DFT results

[PBEsol] tetragonal CrMg₃Pt₁₂ (space group P4/mmm), Co incorporated on the Pt sublattice (site 3 of 5), substitution level 1/24: density of states within about 0.4 eV of the Fermi level = 0.868 states/eV per atom, spin polarisation near the Fermi level = 8.60 %, net spin moment of the cell = 5.862 μB, largest spin moment on one atom = 2.248 μB
[PBEsol] hexagonal Ge₃Ti₅ (space group P6₃/mcm), Fe incorporated on the Ge sublattice, substitution level 1/12: density of states within about 0.4 eV of the Fermi level = 0.824 states/eV per atom
[v2-sregTM] trigonal S₅Se₃VW₃ (space group P3m1), neutral H interstitial, calculated in a cell of 36 atoms: density of states within about 0.4 eV of the Fermi level = 0.141 states/eV per atom, spin polarisation near the Fermi level = -6.30 %, net spin moment of the cell = 1.403 μB, largest spin moment on one atom = 0.454 μB
[mBEEF] hexagonal C₂InNb₄Se (space group P-6m2), N incorporated on the C sublattice, doped with 12.5% nitrogen: density of states within about 0.4 eV of the Fermi level = 0.435 states/eV per atom
[AM05] trigonal CN₃Nb₂Ta₂ (space group P-3m1), O incorporated on the N sublattice (next to 6 Ta), doped with 16.7% oxygen: density of states within about 0.4 eV of the Fermi level = 0.393 states/eV per atom
[vdW-DF3-opt2] Cu3Au-type Pt₃Sn, Au incorporated on the Pt sublattice, doped with 3.7% gold: density of states within about 0.4 eV of the Fermi level = 0.310 states/eV per atom
[HSE06] Ti2Au (space group I4/mmm), neutral Ti vacancy, 27-atom cell: density of states within about 0.4 eV of the Fermi level = 0.557 states/eV per atom
[TM] tetragonal Ir₂TaZr (space group P4/mmm), neutral Ir vacancy, calculated in a cell of 32 atoms: density of states within about 0.4 eV of the Fermi level = 0.728 states/eV per atom
[HSE06] PtIn2 (space group Fm-3m): density of states within about 0.4 eV of the Fermi level = 0.350 states/eV per atom
[r²SCAN] HfCu8In3 (space group P3m1), neutral Cu vacancy (site 1 of 4), 36-atom cell: density of states within about 0.4 eV of the Fermi level = 0.321 states/eV per atom
[r²SCAN+D3(BJ)-ATM] tetragonal GeIr₃ (space group I4/mcm): density of states within about 0.4 eV of the Fermi level = 0.566 states/eV per atom
[HSEsol] Ca2Ir4InGe3 (space group P-4m2): density of states within about 0.4 eV of the Fermi level = 0.325 states/eV per atom, shear modulus (Hill average) = 44.19 GPa, Young's modulus (Hill average) = 120.9 GPa, elastic constant C11 = 200.0 GPa, elastic constant C12 = 114.9 GPa, elastic constant C13 = 132.3 GPa